Calculated properties

crystal, symmetry, system, theory, remark, result
orthorhombic Hf0.5Zr0.5O2 capacitor with W(001) electrodes, -, Zr atom (bonded to 6 O at 2.07 to 2.53 Å and 1 H at 2.31 Å; bonded to the added H; 2.5 Å into the orthorhombic Hf0.5Zr0.5O2 from the electrode's outer plane that the polarization points away from) at interstitial H (1.5 Å into the orthorhombic Hf0.5Zr0.5O2 from the electrode's outer plane that the polarization points away from) in a stack, r2SCAN ΔSCF, "atoms' shifts narrowly missed their lab check; one small model of the interface; without the defect, a final state screened by an electron from the metal, up to 1 eV under the poorly screened one; a final state screened by an electron from the metal, up to 1 eV under the poorly screened one", Zr 3d binding energy shift with respect to the same atom without the defect 0.24 eV
"Hf0.5Zr0.5O2:Li (Pca2₁, 6.25% cation-site substitution, 4.69% of O sites vacant for charge balance)", -, "cell and ions relaxed to zero stress, single Hf15Zr15Li2O61 SQS cell, single-domain state, 1 along the long axis, 3 along P measured from the fluorite phase", r2SCAN, not checked against measurements; the polar phase is strongly distorted; functionals disagree widely, piezoelectric coefficient e33 -0.02 C/m2
reaction Rh(MeCp)(chd)* → Rh(chd)* + (MeCp)* on Rh(211) precovered with 11.2 H per nm², -, "1.78 nm² cell, chd: 1,3-cyclohexadiene", harmonic transition-state theory on r2SCAN+rVV10//rev-vdW-DF2, "the same calculation in rev-vdW-DF2 missed its lab check on clean surfaces' barriers; the slab's lower magnetic state isn't used; may be too fast, as any rise to the separated fragments isn't counted", "log10(reaction probability per collision from the gas) at 300 °C, site blocking by the layer ignored 0.0"
clean Ge(001)-(2×1) apart from the reaction site, -, "reaction SbH2* → SbH* + H* (decomposition of an adsorbed fragment; the group's H moves to a surface Ge atom that is bonded to its site, and its Sb atom bonds to a surface Ge atom that is bonded to its site) at neighbouring atoms of two dimers in one row (Ge-SbH2 and Ge-H), in-plane supercell area 2.56 nm²", r2SCAN+rVV10, not checked against measurements, reaction energy for forming the product at the most favorable site found -0.65 eV
HfZrO4, Pc, "N on O's site next to Sc on Hf's site, polar orthorhombic phase, Hf and Zr in alternate (001) planes, charge +3, spin 1/2, on the O site with 2 Hf and 1 Zr at a mean 2.11 Å, about C1 symmetry, nucleus: O with 1 N at 1.34 Å, 1 Sc at 2.14 Å, 1 Zr at 2.37 Å and 1 Hf at 2.85 Å, 1.34 Å from the atom with the most spin", PBEsol on HSE06 geometries, -, isotropic ¹⁷O hyperfine constant A_iso -8.55 MHz; ¹⁷O dipolar hyperfine coupling T (A∥ = a_iso + 2T) -33.7 MHz; electric quadrupole interaction constant eQV_zz/h of O-17 -11.2 MHz; Voronoi spin population of the atom 0.195 electrons
elementary step CH3N(CH)CH2CN(CH)CH3* + * → CH3N(C)CH2CN(CH)CH3* + H* on Co(0001), -, -, RPBE//rev-vdW-DF2, the program warned about an electronic state, activation energy (Ea) relative to the adsorbed reactant state 0.15 eV
BP, "F-43m, no. 216", "Ga_P substitutional defect at a 30° Shockley partial with P core, Burgers vector 1/6⟨112⟩, line along ⟨110⟩, glide plane (111), core structure: glide set, with its core atoms paired along the line, one defect per 12.8 Å of line", HSE06 on r2SCAN geometries, "the same calculation in r2SCAN missed its lab check in Si; includes the potential of a charged line, which depends on the cell", "Eb to the dislocation (Eb > 0 attractive), EF − E_VBM = 0.16 eV 1.03 eV; Eb to the dislocation (Eb > 0 attractive), EF − E_VBM = 1.68 eV 1.97 eV"
bare Mo(110) surface, -, "band of the antisymmetric C-H stretch of CH3 bonded to Al (2 modes per cell) at the reacting site after the step AlHMe2 → AlMe2* + H*, 1.1 nm² per periodic cell", PBEsol, such values missed their lab check in r2SCAN+rVV10; the product may have lower forms, harmonic freq. (intensity-weighted avg.) 3044 1/cm
m-ZrO2, -, "Au-for-Zr substitution, M_tot = 1 μ_B at q = -2, M_tot = 0 μ_B at q = -3, metastable state at q = -2", r2SCAN, it has rearranged away from the named sites; such values missed their lab check, "reorganisation energy λ for q = -2, starting at the q = -3 equilibrium geometry 1.41 eV; reorganisation energy λ for q = -3, starting at the q = -2 equilibrium geometry 1.62 eV"
Al7BN8, "Cm, no. 8", "Cd-for-Al substitution, chemically ordered alloy, 4b position with a first shell of 4 N at a mean radius of 1.90 Å, growth most favourable to this defect, μ − μ_element = 0 eV for Cd and -2.23 eV for Al", r2SCAN with HSE06 band edges, the host itself is unstable; the chemical potentials are unsure; not checked against measurements, formation energy E_f of the defect with charge +2 for a Fermi level at the top of the valence band 2.02 eV; formation energy E_f of the defect with charge 0 for a Fermi level at the top of the valence band 3.89 eV; formation energy E_f of the defect with charge -1 for a Fermi level at the top of the valence band 5.13 eV; formation energy E_f of the defect with charge -2 for a Fermi level at the top of the valence band 10.63 eV; formation energy E_f of the defect with charge -3 for a Fermi level at the top of the valence band 15.54 eV; defect formation energy E^f for a mid-gap Fermi level 2.58 eV
near-interface Si dangling bond with two O and one Si back-bonds at SiO2 on Si(110), -, "1.4 Å into the amorphous SiO2 from interface 1, total charge 0, reaction: Si-F + H2O → Si-OH + HF", RPBE, one path at one site in one model; not checked against measurements, E(initial) w.r.t. isolated passivated site (q = 0) + gas-phase H2O 0.21 eV
α-cristobalite SiO2(101) with 4.9 single silanols per nm², -, "C atom (in C10H26MoN3O; bonded to 3 H and C; one of 6 alike) of the adsorbed product of the step O-Mo(NtBu)2(NMe2)* + H2O → O-Mo(NtBu)(NHtBu)(NMe2)(OH)* (earlier: Mo(NtBu)2(NMe2)2 binds at O-H and loses NMe2 as HNMe2), coverage 0.61 per nm²", HSE06 ΔSCF on r2SCAN+rVV10 geometries, not checked against measurements; the product may have lower forms, core-level C 1s binding-energy shift (relative to C bonded to 3 H and C in gaseous Mo(NtBu)2(NMe2)2) 0.60 eV
layered hexagonal (held flat) AlN with Zn on 25% of the cation sites and Ge on 25% of the cation sites, -, "stress-free, one quasi-random Al24Zn12Ge12N48 cell", r2SCAN+rVV10, not checked against measurements, energy referenced to the wurtzite polymorph 377.2 meV per formula unit
3C-SiC, "F-43m, no. 216", "C-site vacancy adjacent to an Al-for-Si substitution, 3C polytype, charge 0, spin 1/2, about Cs symmetry, nucleus: Si with 4 C at 1.88 to 1.90 Å, 3.04 Å from the atom with the most spin", r2SCAN on HSE06 geometries, -, Voronoi spin population of the atom 0.013 electrons
amorphous In-Ga-Zn-O (In:Ga:Zn = 2:3:1), -, "Ga atom (bonded to 4 O; 2.95 Å from the defect) at interstitial H (charge -1; as a hydroxyl; nearest metals Ga at 2.3 Å, In at 2.8 Å, In at 2.8 Å, In at 2.9 Å and Ga at 2.9 Å)", LAK on r2SCAN geometries, "such values missed their lab check; a learned potential made the glass; metals trap two of the electrons, and in HSE06 such forms are almost never as stable as charge +1; includes a lasting rearrangement of the glass", C_Q(⁷¹Ga) 14.0 MHz
"single Al atom on S-deficient freestanding monolayer 1T-ZrS2, one S atom removed from the top surface", -, -, r2SCAN+rVV10, this method missed its lab check, lowest-energy-site energy with respect to an adatom on the pristine monolayer -0.25 eV
hydroxylated bixbyite In2O3(111) surface with 3.4 bridging OH groups per nm², -, "C atom (in C9H17N2Zr; bonded to 3 H and N; 1.8 Å above the adsorbate-free surface's top heavy atom; one of 3 alike) of the adsorbed product of the step O-H* + ZrCp(NMe2)3 → O-Zr(C5H5)(NMe2)2* + HNMe2, adsorbed at an areal density of 0.56/nm²", r2SCAN ΔSCF on r2SCAN+rVV10 geometries, not checked against measurements; the product may have lower forms, C 1s BE shift vs. C bonded to 3 H and N in ZrCp(NMe2)3(g) -0.94 eV; initial-state part of the C 1s shift (relative to C bonded to 3 H and N in gaseous ZrCp(NMe2)3) 0.11 eV; screening part of the C 1s XPS binding-energy shift relative to C bonded to 3 H and one N in gas-phase CpZr(NMe2)3 -1.05 eV
monoclinic HfO2, P21/c, "Nb on Hf's site next to Y on Hf's site, charge +1, spin 1/2, about C1 symmetry, nucleus: O with 1 Nb at 1.88 Å, 1 Hf at 2.20 Å and 1 Y at 2.23 Å, 2.88 Å from the atom with the most spin", HSE06, -, p contribution to the site's PAW-sphere spin magnetisation 0.016 electrons
Si2H6* → SiH3SiH2* + H* over Si-terminated CoSi2(111) in the presence of 5.4 SiCl per nm², -, slab cell with a surface area of 1.12 nm², harmonic transition-state theory on rev-vdW-DF2, this method missed its lab check on clean surfaces' barriers; an adsorbed state may be short-lived, "log₁₀(k_−1/s⁻¹), reverse step, per site with θ = 1 for each reacting adsorbate, T = 300 °C 1.8"
GaAs(110) surface without adsorbates, -, "reaction Sb(CH3)3(g) → Sb(CH3)2* + CH3* (dissociative adsorption; Sb(CH3)2 goes to the As atom and CH3 to the Ga atom) at two top atoms that face each other across a trough (bare Ga and bare As), in-plane supercell area 1.35 nm²", rev-vdW-DF2//r2SCAN+rVV10, r2SCAN+rVV10 missed its lab check on barriers; a higher saddle may lie on the way, activation barrier relative to the adsorbed state 1.34 eV; ΔE‡ measured from the infinitely separated reactants 0.43 eV; backward reaction barrier 0.99 eV
amorphous HfO2 with one added Ga atom, -, "charge 0 e, most stable site in each amorphous cell, cell-averaged", HSE06 on r2SCAN geometries, not checked against measurements; a learned potential made the glass; charge or spin leaves the guest in some cells; the glass settled further in some cells, solution energy relative to a free gallium atom -0.29 eV
2H-stacked MoTe2 (P63/mmc) in which osmium substitutes for 4.17% of the molybdenum atoms (impurity density 5.4×10²⁰ cm⁻³), -, "layered bulk, q = 0 dopants in a periodic supercell, cell fixed at the host r2SCAN+rVV10 lattice, dopant site mm2, spin-orbit coupling not included", HSE06 on r2SCAN+rVV10 geometries, not checked against measurements, conduction band edge shift ΔEc on doping (lowest split level) -0.054 eV; Bloch spectral weight of the lowest-lying level of the split CB edge 21 %; energy shift on doping of the second-lowest component of the split conduction band minimum 0.024 eV; spectral weight of the second-lowest CBM-derived level 56 %; doping-induced shift of the third-lowest CBM sublevel 0.213 eV; spectral weight of the third-lowest component of the split conduction band edge 14 %
4H-SiC (P63mc) with Se on 2.78% of the C sites (1.3×10²¹ cm⁻³), -, "periodic array of neutral dopants, site beside 4 Si (hexagonal), at the undoped r2SCAN lattice, site symmetry m, no spin-orbit coupling", r2SCAN, "not checked against measurements; another form is close in energy, and other methods may prefer it", calculated mean energy of the in-gap impurity band above the valence band maximum 1.95 eV; calculated lower edge of the in-gap impurity band relative to the VBM 1.69 eV; calculated upper edge of the in-gap impurity band relative to the VBM 2.20 eV; degree of filling of the impurity band in the forbidden gap 100 %; degree of localisation on Se of the impurity band in the gap 3 %; contribution from the neighbours of Se to the impurity band in the band gap 24 %
wurtzite-type GaN with calcium substituted on 4.17% and tin on 4.17% of the cation sites, -, "zero stress, single Ga44Ca2Sn2N48 SQS, lowest-energy unconstrained switching path found, 48 f.u. reversed", HSE06 on r2SCAN+rVV10 geometries, -, calculated bandgap (at the transition state) 2.72 eV
clean (0001) face of Al2O3 in the alpha phase, -, "C atom (in C2H7OSi; bonded to 3 H and Si; one of 2 alike) of reacted SiMe3(OH) (split into C2H7OSi (on Al and O) and CH3 (on Al)), adsorbed at an areal density of 0.73/nm²", HSE06 ΔSCF on r2SCAN+rVV10 geometries, not checked against measurements; other products may be lower, core-level C 1s binding-energy shift (relative to C bonded to 3 H and Si in gaseous SiMe3(OH)) -0.37 eV
heavily Hg-doped GaN (P6₃mc) at a doping level of 6.1×10²⁰ cm⁻³ (1.39% of Ga replaced), -, "periodically repeated neutral impurity with 3m point symmetry, at the pure host's r2SCAN lattice constants", r2SCAN, not checked against measurements, average Hg nearest-neighbor distance 2.212 Å; smallest first-neighbour distance around mercury 2.183 Å; largest distance from Hg to a nearest neighbor 2.221 Å; distance of Hg from the ideal lattice position 0.06 Å; supercell magnetic moment per dopant atom 0.98 μ_B; ⟨dNN⟩ of the replaced atom in the pure host 1.948 Å
PtS2/Al2Te3 heterobilayer with polar α-In2Se3-type Al2Te3, -, "(2×2)/(√3×√3)R30° supercell, polar layer strained to match, polarization pointing toward PtS2 on its tetrahedral side", rev-vdW-DF2, "not checked against measurements; rough, as the gap is nearly or fully closed", conduction band offset ΔEc (PtS2 minus polar layer) -0.938 eV; conduction band edge Ec of PtS2 with respect to the vacuum level beneath the polar layer -5.693 eV
thermal ALD of Ru on Ru(0001) with an Ru(hfac)2(CO)2 half-cycle followed by a NH3 half-cycle, -, "doses: 10 Pa for 2 s then 100 Pa for 10 s, with 5 s purges, hfac: hexafluoroacetylacetonate", a mean-field microkinetic model on rev-vdW-DF2 (worse than guessing on published processes), "this model missed its lab check; the model has no sink for the precursor's carbon, so any that stays limits growth; rests on which adsorbates are assumed to crowd each other; the precursor may go on decomposing, so the real window may end far lower; the film may be impure", lower limit of the ALD temperature window (scanned from 50 to 400 °C) 375 °C
BN, F-43m, "Ar migration by the interstitial mechanism, path: the lowest for long-range travel, charge 0", r2SCAN, a rival form or path lies close; not checked against measurements, "lowest eigenvalue of the saddle-point elastic dipole tensor relative to the orientation-averaged ground state (positive for lattice expansion) -27.4 eV; middle eigenvalue of ΔP = P_saddle − ⟨P_ground state⟩, with ⟨ ⟩ the average over orientations (positive for lattice expansion) -5.4 eV; largest principal value of the saddle-point elastic dipole tensor relative to the orientationally averaged ground-state dipole tensor (positive for lattice expansion) 38.5 eV"
GaP, -, "P-site vacancy adjacent to a Mg-for-Ga substitution, q = -1, S = 1/2, approximate Cs symmetry", HSE06, -, total gallium spin population 0.62 electrons; total magnesium spin population 0.05 electrons; total phosphorus spin population 0.33 electrons
CdTe, -, "cadmium divacancy, lowest-energy configuration for each charge state", HSE06, the pair may not be bound; not checked against measurements, "minimum eigenvalue of the elastic dipole tensor P(q = -3), electron chemical potential at the VBM (positive for a defect that expands the host) -13.0 eV; P2 (principal elastic dipole components ordered P1 ≤ P2 ≤ P3, positive = expansive), q = -3, EF = E_VBM -11.2 eV; P_max(q = -3, EF = E_VBM), largest eigenvalue of the elastic dipole tensor (positive = expansion) -10.4 eV"
second intermediate in the aqueous cleavage of the Ge-Ge bond of GeH(GeH3)(OH)-GeH3 (a cluster model of germanium) by F⁻ with NH4⁺, -, "3 further explicit waters, etchant at 1 mol/L, its parts already together, direct path with no adduct; at this point: with the bond broken and a new group on the center", B3LYP-D4/C-PCM, -, Ge–Ge distance to the leaving group 4.520 Å; internuclear separation R(Ge–F) of the new bond 1.865 Å; new bond–leaving group bond angle 133 degrees